Simulation summary

V₃W₄ (R3̄) by PET-OMAD-S (machine-learned potential) -> lowest optical phonon at the zone centre (negative if imaginary) 125.7 cm⁻¹
PbCo₂F₆ (P3̄1m) by SevenNet-l3i5 (machine-learned potential) -> lowest optical phonon at the zone centre (negative if imaginary) 82.44 cm⁻¹
MoTi₄N₅ (I4/mmm) by DFT-PBEsol -> lowest optical phonon at the zone centre (negative if imaginary) -113.6 cm⁻¹
CoNiCuAl₂ (P3m1) by PET-OMat-S (machine-learned potential) -> lowest optical phonon at the zone centre (negative if imaginary) 135.9 cm⁻¹